Computed values

When PtNi2Cu3 [P-6m2] is calculated with HSE06 (remark: doubtful: it includes the strain energy of another functional's geometry), the energy of formation is 0.08 eV/atom.
When gallium replacing carbon (Ga_C) in NaHCN2 [Pbcm] (1 in 8) is calculated with LDA, the net spin moment of the cell is 1 μB.
We ran r2SCAN on Bi3Sb3Te8 [C2/m] and found that its energy of formation is -0.13 eV/atom.
When a (1 0 1) slab of MnNi2 [I41/amd] (10.4 Å film) is calculated with r2SCAN+rVV10, the net moment is 1.72 μB/atom.
When CsK2At3 [P-3m1] is calculated with HISS, the calculated smallest direct gap is 4.183 eV.
We ran PBEsol on RbKCu2H4 [F-43m] (remark: doubtful: two programs disagree under PBEsol) and found that its highest zone-centre vibration of the computed cell is 1804 cm⁻¹.
We ran TM on Fe2NiAs [I4/mmm] and found that its net moment is 1.39 μB/atom.
When a (1 0 0) slab of W4Mn [I4/m] (3.4 Å film) is calculated with PBEsol, the density of states within about 0.2 eV of the Fermi level is 0.997 states/eV per atom, the spin polarisation near the Fermi level is -17.23 % and the largest spin moment on one atom is 2.809 μB.
We ran HSE06 on As substituting for Ge (site 2 of 7) in SnGe11 [R3] (1 in 44) and found that its substitution energy is 0.63 eV.
We ran mBEEF on a (1 1 0) slab of CsHSe [P21/m] (10.8 Å film) and found that its calculated band gap is 3.38 eV.
When a (0 1 0) slab of Hg3ZnS4 [Cm] (6.1 Å film) is calculated with r2SCAN, the calculated band gap is 1.46 eV.
We ran HISS on a neutral mercury-on-copper antisite (Hg_Cu) in CuHgF5 [P-1] (28-atom cell) and found that its net spin moment of the cell is 1 μB and its largest spin moment on one atom is 1.336 μB.
When Si2GeSn [Fmm2] is calculated with r2SCAN, the lattice constant a is 4.055 Å, the lattice constant b is 9.710 Å, the lattice constant c is 10.33 Å, the density is 4.041 g/cm³, the mean distance to the nearest neighbour is 2.450 Å and the shortest distance between two atoms other than H is 2.391 Å.
When NiCu2Zn3 [P4/mmm] is calculated with LDA, the volume is 11.5 Å³/atom.
We ran PET-OMat-S (machine-learned potential) on MgFeRhPt [F-43m] and found that its longitudinal speed of sound in a polycrystal is 4.649 km/s, its transverse speed of sound in a polycrystal is 2.358 km/s and its elastic Debye temperature is 322.4 K.
We ran PBEsol on the (110) surface of Pt4Sn [I4/m] (8.9 Å film) and found that its density of states within about 0.2 eV of the Fermi level is 0.865 states/eV per atom.